Within DFT-r2SCAN, Mg2CdS3 in Cc is found to have a static dielectric constant κ of 7.0.
ordered Si$_{0.1}$Ge$_{0.9}$ in I-4m2 was studied in r2SCAN0, where its computed E$_{g}$^dir equals 1.676 eV.
NaMgBO3 in P-1 was studied in DD-r2SCANH, where its computed E$_{g}$^dir equals 8.345 eV.
Mg$_{3}$N$_{2}$ in P6$_{3}$/mmc (ε$_{biax}$ = -2.25% in the (0001) plane) was studied in DFT-PBEsol (remark: without LO-TO splitting), where its highest phonon wavenumber at q = 0 (without LO–TO splitting) equals 694 cm-1.
Hf$_{2}$GaBi$_{3}$ in P-4m2 (ε$_{biax}$ = -4.5% in the (001) plane) was studied in AM05, where its computed bandgap energy equals 0.00 eV.
Within DFT-PBEsol, Sc3ZnIn3Si2 in P-62m is found to have an incompressibility of 86 GPa.
MgBe$_{2}$ZnS$_{4}$ in P-42m (ε$_{biax}$ = -1% in the (001) plane) was studied in SOGGA, where its average volume per atom equals 17.0 Å³/atom.
NbPd$_{2}$Pt in P4/mmm was studied in r2SCAN+SOC, where its electronic DOS in a window of about ±0.2 eV centered on the Fermi energy equals 1.304 states/eV per atom.
V$_{2}$In in I4/mmm was studied in PET-OMat-S (machine-learned potential), where its second-order elastic constant C$_{44}$ equals 91.51 GPa, its Poisson's ratio (Hill) equals 0.242, its v$_{L}$ (polycrystal) equals 5.600 km/s, its v$_{t}$ (polycrystal) equals 3.265 km/s and its Debye temperature from elastic constants equals 425.6 K.
Within DFT-HSE06, TiAg in Pmma (-2.4% biaxial strain in the (010) plane) is found to have a computed bandgap energy of 0.00 eV.
Within DFT-r2SCAN, CsZnSb in F-43m is found to have a formation energy per atom of 0.04 eV per atom.
delafossite CuInO$_{2}$ (+1.5% uniaxial strain parallel to [11-20]) was studied in MACE-MPA-0 (machine-learned potential), where its frequency of the lowest Γ-point optical mode (negative values denote imaginary frequencies) equals 112.5 cm-1.
sphalerite-type CdSe (ε$_{biax}$ = -1.5% in the (111) plane) was studied in mTASK, where its computed E$_{g}$^dir equals 2.155 eV. As measured, unstrained CdSe (sphalerite, F-43m) has a band gap of 1.7 eV (300 K, direct).
Within DFT-HSE06, LaRh$_{2}$Si$_{2}$P in I4/mmm is found to have an average volume per atom of 19.0 Å³/atom.
Within DFT-PBEsol, In3AlNSb3 in Amm2 (+1.5% shear strain between [010] and [001]) is found to have a frequency of the lowest Γ-point optical mode (negative values denote imaginary frequencies) of 33.24 cm-1.
TaNb$_{2}$Hg$_{6}$In$_{3}$ in Cmmm (in the unit cell of TaNb$_{2}$Au$_{6}$In$_{3}$) was studied in PET-OMAD-S (machine-learned potential), where its frequency of the lowest Γ-point optical mode (negative values denote imaginary frequencies) equals 57.00 cm-1.
Within DFT-PBEsol, CsMgAs in P4/nmm is found to have a m$_{e}$* of 0.38 mₑ.
SrZrN$_{2}$ in R-3m was studied in DFT-PBEsol (remark: without LO-TO splitting), where its highest phonon wavenumber at q = 0 (without LO–TO splitting) equals 586 cm-1.
Pb$_{4}$ZnS$_{3}$Se$_{2}$ in I4mm was studied in DFT-PBEsol (remark: doubtful: the gap is so narrow that the bands may be inverted), where its harmonic average of the effective mass of holes over crystal directions equals 0.739 mₑ.
CdHfN$_{2}$ in R-3m was studied in DFT-PBEsol, where its polycrystalline shear modulus in the Voigt-Reuss-Hill approximation equals 69.02 GPa, its aggregate Young's modulus Y (VRH) equals 185.3 GPa, its second-order elastic constant C$_{11}$ equals 403.7 GPa, its second-order elastic constant C$_{12}$ equals 119.7 GPa and its second-order elastic constant C$_{13}$ equals 110.2 GPa.
Within DFT (LDA), SrSnS$_{2}$ in Pm is found to have an average volume per atom of 24.9 Å³/atom.
Within DFT-r2SCAN, CsRbThSrS$_{4}$ in P2/m (remark: without LO-TO splitting) is found to have a highest phonon wavenumber at q = 0 (without LO–TO splitting) of 288 cm-1.
K$_{2}$LiAs in R3m was studied in PET-MAD-S 1.6 (machine-learned potential), where its polycrystalline shear modulus in the Voigt-Reuss-Hill approximation equals 9.19 GPa, its aggregate Young's modulus Y (VRH) equals 22.28 GPa, its second-order elastic constant C$_{11}$ equals 39.12 GPa, its second-order elastic constant C$_{12}$ equals 13.03 GPa, its second-order elastic constant C$_{13}$ equals 5.15 GPa and its second-order elastic constant C$_{33}$ equals 12.39 GPa.
Within DFT-PBEsol, CaSnO3 in R-3 is found to have a frequency of the lowest Γ-point optical mode (negative values denote imaginary frequencies) of 151.3 cm-1.
Within DFT-PBEsol, Y$_{2}$BiO$_{2}$ in I4/mmm (ε$_{biax}$ = -2.4% in the (100) plane) is found to have an electronic DOS in a window of about ±0.2 eV centered on the Fermi energy of 0.122 states/eV per atom and an average in-plane stress (tensile positive) of -2.811 GPa.
ZrMo2O8 in Pmn21 (+1% uniaxial strain along [001]) was studied in DFT-r2SCAN, where its computed E$_{g}$^dir equals 3.766 eV.
Within SevenNet-0 (machine-learned potential), Sc$_{2}$AsBi in P6$_{3}$/mmc (P = 1.5 GPa) (remark: without LO-TO splitting) is found to have a highest phonon wavenumber at q = 0 (without LO–TO splitting) of 213 cm-1.
Within PET-MAD-S 1.6 (machine-learned potential), K$_{2}$SnHfSe$_{4}$ in P2/m (applied [100]–[010] shear of +2.25%) (remark: without LO-TO splitting) is found to have a highest phonon wavenumber at q = 0 (without LO–TO splitting) of 190 cm-1.
CaPb$_{2}$SnTe$_{4}$ in P4/mmm (ε$_{biax}$ = +1.2% in the (001) plane) was studied in TPSS, where its average volume per atom equals 34.8 Å³/atom.
Cu$_{2}$GeSe$_{2}$Te in Imm2 was studied in DFT-PBEsol, where its frequency of the lowest Γ-point optical mode (negative values denote imaginary frequencies) equals 51.28 cm-1, its lattice thermal conductivity at 300 K, averaged over x, y and z equals 6.344 W/m·K and its orientation-averaged phonon thermal conductivity at 300 K for isotopically pure material equals 6.452 W/m·K.
Within DFT-HSE06, TaRhCo in P6$_{3}$/mmc is found to have an incompressibility of 279 GPa.
MgLaNi2P2 in P-3m1 was studied in DFT (LDA), where its average volume per atom equals 15.2 Å³/atom.